Calculated properties

* orthorhombic Np₂KTe₆ in Immm, +3% equibiaxial strain in (001): PBEsol longest center-to-vertex distance in the Np coordination polyhedron 3.217 Å, (001) out-of-plane strain -3.398 %